Computed values

We ran DFT-HSE06 on sulfur at the nitrogen position complexed with silicon at the aluminum position in AlN (charge +1, spin 1/2, about Cs symmetry, nucleus: Al with 4 N at 1.87 to 1.90 Å, 4.94 Å from the atom with the most spin, mean of 2 alike) and found that its ²⁷Al nuclear quadrupole coupling constant (NQCC) is 1.95 MHz, its EFG asymmetry (V_xx − V_yy)/V_zz is 0.36, its spin-up minus spin-down electron count in the atom's Voronoi cell is 0.007 electrons, its s-orbital spin population in the atom's PAW sphere is 0.003 electrons and its PAW-sphere p spin population of the atom is 0.002 electrons.
We ran DFT-HSE06 on nitrogen at the oxygen position complexed with an aluminum-site vacancy in θ-Al2O3 (charge -3, spin 1/2, on the Al site with 4 O at a mean 1.77 Å and the O site with 3 Al at a mean 1.83 Å, about Cs symmetry, nucleus: Al with 5 O at 1.87 to 2.06 Å and 1 N at 1.92 Å, 1.92 Å from the atom with the most spin, mean of 2 alike) and found that its ²⁷Al nuclear quadrupole coupling constant (NQCC) is -6.94 MHz, its EFG asymmetry (V_xx − V_yy)/V_zz is 0.38, its spin-up minus spin-down electron count in the atom's Voronoi cell is 0.001 electrons, its s-orbital spin population in the atom's PAW sphere is -0.003 electrons, its PAW-sphere p spin population of the atom is -0.002 electrons and its d contribution to the site's PAW-sphere spin magnetisation is 0.003 electrons.